{"formula": "atomic oxygen on Pd(100)", "case": "most favorable site, 1.6 O atoms nm⁻²", "xc": "RPBE on rescaled rev-vdW-DF2 geometries", "remark": "the same calculation in rev-vdW-DF2 missed its lab check on pure metals", "adsorption energy E_ad of oxygen with μ_O = E(H₂O) − E(H₂) (gas-phase molecules, E_ad < 0 exothermic) [eV]": 1.43}
{"formula": "tetragonal (P42/nmc) Hf0.5Zr0.5O2 with Y on 6.25% of the cation sites and compensating vacancies on 1.56% of the O sites", "case": "clamped to the polar phase's (001) plane at -1% biaxial strain, in its own lowest orientation, one quasi-random Hf15Zr15Y2O63 cell", "xc": "r2SCAN+rVV10", "average Bader charge per Y atom [e]": 2.26, "average Bader charge per Hf atom [e]": 2.73, "average Bader charge per Zr atom [e]": 2.69, "average Bader charge per O atom [e]": -1.36}
{"formula": "gaseous CoCl(CO)", "case": "name: carbonylchlorocobalt", "xc": "PBE0-D3(BJ)//ωB97X-D3(BJ)", "remark": "not checked against measurements; the double hybrid and the other functionals disagree", "vertical electron affinity (VEA) [eV]": 1.39}
{"formula": "decomposition of adsorbed SiCl₂CH₃ to adsorbed CH₃ and adsorbed SiCl₂ on the Mo(110) surface", "xc": "optB88-vdW//rev-vdW-DF2", "remark": "not checked against measurements", "ΔE_rxn (species adsorbed separately) [eV]": 0.11}
{"formula": "second transition state in the aqueous cleavage of the Si-N bond of Si(NH2)2(OH)-NHSiH3 (a cluster model of silicon nitride) by H3PO4 with H3O⁺", "case": "3 further explicit waters, etchant at 1 mol/L, its parts already together, associative path; at this point: H transfer", "xc": "B3LYP-D4/C-PCM", "distance between the central Si and the leaving N [angstrom]": 1.802, "magnitude of the imaginary vibrational frequency [cm-1]": 946}
{"formula": "monoclinic hafnium dioxide", "case": "oxygen-site fluorine (F_O), Wyckoff position 4e, coordinated by 3 Hf and 1 O at an average distance of 2.19 Å", "xc": "r2SCAN meta-GGA", "remark": "this charge state isn't settled", "Bader charge of the F atom in charge state +1 [e]": -0.80, "Bader charge of the F atom in charge state -1 [e]": -0.81}
{"formula": "diamond cubic elemental silicon", "sg": "Fd3̄m", "case": "defect pair of substitutional arsenic and substitutional nitrogen (As_Si–N_Si), charge 0, C3v symmetry, local vibrational mode: the only one, 2-fold degenerate", "xc": "RPBE at r2SCAN's lattice", "ω_harm (64-site cell, 1 k-point) [cm-1]": 668}
{"formula": "initially bare amorphous InGaZnO4, after adsorbing 6.0 HF per nm²", "case": "1.16 nm² cell", "xc": "r2SCAN+rVV10", "remark": "a rebuilt layer, which a real surface needn't reach; one patch of a glass that a learned potential made", "mean Bader charge (added F bonded to 1 In and 1 Zn) [e]": -0.77, "mean F-In bond length (added F bonded to 1 In and 1 Zn) [Å]": 2.099, "mean F-Zn bond length (added F bonded to 1 In and 1 Zn) [Å]": 2.096}
{"formula": "Be/O co-substituted wurtzite Al₀.₆₇Sc₀.₃₃N (8.33% of cation sites Be, 8.33% of anion sites O)", "case": "zero stress, one Al₂₈Sc₁₆Be₄N₄₄O₄ special quasirandom structure (SQS), single-domain", "xc": "DFT-LDA", "remark": "not checked against measurements", "e31 [C/m2]": 0.18, "e15 [C/m2]": 0.25, "e31,f [C/m2]": -2.35}
{"formula": "aluminium nitride (AlN)", "sg": "P6₃mc", "case": "ordered alloy with Mn on 1 of 8 Al sites, wurtzite-type, uncharged Al₇MnN₈ cell in space group P3m1, [0001] tensile loading with all other stresses relaxed to zero", "xc": "r2SCAN meta-GGA", "transverse strain perpendicular to the loading direction and to [21̄1̄0] at 1% tensile strain [%]": -0.2, "transverse strain perpendicular to the loading direction and to [21̄1̄0] at 2.5% tensile strain [%]": -0.6, "transverse strain perpendicular to the loading direction and to [21̄1̄0] at 5% tensile strain [%]": -1.2, "transverse strain perpendicular to the loading direction and to [21̄1̄0] at 7.5% tensile strain [%]": -1.6, "transverse strain perpendicular to the loading direction and to [21̄1̄0] at 10% tensile strain [%]": -1.8, "transverse strain perpendicular to the loading direction and to [21̄1̄0] at 12.5% tensile strain [%]": -2.0}
{"formula": "gaseous PbCl3⁺", "case": "singlet, cation of: lead trichloride", "xc": "ωB97X-D3(BJ)", "Hirshfeld charge of the lead atom [e]": 0.89, "q_Hirshfeld per Cl atom [e]": 0.04}
{"formula": "B4-type AlN with 16.7% of its cation sites occupied by La, columnar dopant ordering along the c axis", "case": "Al₄₀La₈N₄₈ cell at zero stress, uniform ferroelectric switching through the h-BN-like structure", "xc": "HSE06 on r2SCAN+rVV10 geometries", "calculated energy gap (at the transition state) [eV]": 2.89}
{"formula": "initially clean Ru(0001) after adsorption of 7.9 H atoms per nm²", "case": "removal of one surface atom as Ru(g), periodic surface cell, 0.76 nm² in area", "xc": "rev-vdW-DF2//r2SCAN+rVV10", "remark": "not checked against measurements; an upper bound", "energy cost of removal at the easiest site found, with any ligands abstracted from the surface [eV]": 8.74}
{"formula": "bare CoSi2(111), ending in a Si-Co-Si trilayer versus amorphous SiO2 with 4.1 OH per nm²", "case": "initial uptake of HfCl4 with no inhibitor, precursor pressure of 10 Pa", "xc": "transition-state theory on optB88-vdW//r2SCAN+rVV10 (no better than guessing on published processes)", "remark": "r2SCAN+rVV10 missed its lab check on sticking probabilities; first steps on ideal surfaces, not a film's selectivity; one patch of a glass that a learned potential made; the limits are for a further step that takes 1 s or no time; the slab has a lower form; this approach missed its lab check on selectivity; uptake on CoSi2(111) may be too high", "lower limit of log10 of the uptake rate on CoSi₂(111) over that on SiO₂ at 150 °C": -6.7, "lower limit of log10 of the uptake rate on CoSi₂(111) over that on SiO₂ at 250 °C": -8.7, "lower limit of log10 of the uptake rate on CoSi₂(111) over that on SiO₂ at 350 °C": -9.9, "upper estimate of the log10 relative uptake rate, CoSi₂ (111) versus SiO₂, at 150 °C": 0.0, "upper estimate of the log10 relative uptake rate, CoSi₂ (111) versus SiO₂, at 250 °C": 0.0, "upper estimate of the log10 relative uptake rate, CoSi₂ (111) versus SiO₂, at 350 °C": 0.0}
{"formula": "vacancy-compensated Sc-doped ZrO₂ in the antipolar Pbca structure, 6.25% Sc on cation sites, 1.56% V_O on O sites", "case": "polar-phase (111) in-plane lattice, ε_∥ = -3%, this phase in its lowest-energy epitaxial orientation, single quasirandom Zr₃₀Sc₂O₆₃ supercell", "xc": "HSE06 on r2SCAN+rVV10 geometries", "remark": "not checked against measurements", "relative energy with respect to the ferroelectric Pca2_1 film [meV per formula unit]": -11.2}
{"formula": "isolated Rh atom on substrate-free 1H-WS₂ single layer with a through-thickness S divacancy, one S atom missing from each face at the same lateral site", "xc": "HSE06+rVV10 on r2SCAN+rVV10 geometries", "remark": "the same calculation in r2SCAN+rVV10 missed its lab check", "E_b at the lowest-energy site, relative to the free atom (positive = bound) [eV]": 4.41, "relative energy of the permeation transition state (reference: isolated atom) [eV]": -0.98, "most favourable site energy, adatom on the perfect sheet taken as zero [eV]": -2.03, "transition-state energy for passing through the sheet, relative to an adatom on the pristine sheet [eV]": 1.40}